Computed values

formula  case  functional  result
β-Ga2O3  Mg_Ga-N_O pair, +3 charge state, total spin 1/2, 3-coordinate O site (average O–Ga distance 1.91 Å) and 6-coordinate Ga site (average Ga–O distance 2.00 Å), approximate point group C1  DD-PBE0 on HSE06 geometries  net spin on all the Ga atoms 0.03 electrons; net spin on all the Mg atoms 0.01 electrons; net spin on all the N atoms 0.64 electrons; net spin on all the O atoms 0.33 electrons
rutile SnO2  Ga_Sn-Ta_Sn pair, charge state +1, total spin 1/2, point group approx. Cs  DD-PBE0 on HSE06 geometries  net spin on all the Ga atoms -0.01 electrons; net spin on all the O atoms 1.02 electrons; net spin on all the Sn atoms -0.01 electrons; net spin on all the Ta atoms 0.00 electrons